formula & case & method & remark & activation barrier from the adsorbed reactant [eV] & reverse activation barrier from the separately adsorbed products [eV] & energy of the transition state less that on the clean surface, both relative to the gas [eV] \\
\hline
the reaction CH3CH2I* → CH3CHI* + H* on Ir(111) precovered with 2.9 CH2CHCH2 per nm² & 1.03 nm² cell & r2SCAN+rVV10//rev-vdW-DF2 & the same calculation in rev-vdW-DF2 missed its lab check on clean surfaces' barriers; the layer rearranges into a higher form than its reference, and a lower one may exist & 0.98 & 1.27 & 0.62 \\